Calculations on W [Pm-3n] (-0.75% biaxial strain in the (001) plane) with PBEsol yield a density of states within about 0.2 eV of the Fermi level of 0.309 states/eV per atom, an energy relative to the unstrained cell of 4.118 meV/atom and a mean in-plane stress, positive in tension of -5.582 GPa.
Calculations on zinc platinum gallium silicide (Zn4Pt2GaSi) [P-6m2] with HISS yield a density of states within about 0.2 eV of the Fermi level of 0.121 states/eV per atom.
Calculations on copper sulfide (Cu3S2) [R32] (in the Pd3S2 lattice) with TM (remark: doubtful: the average over energy may be far from the value at the Fermi level itself, and can even change the other way) yield a density of states within about 0.2 eV of the Fermi level of 1.113 states/eV per atom.
Calculations on 2H-niobium(IV) selenide (ε_biax = +1.5% in the (0001) plane) with GFN1-xTB (tight binding) yield a density of states within about 0.2 eV of the Fermi level of 1.566 states/eV per atom and a mean in-plane stress, positive in tension of 1.433 GPa.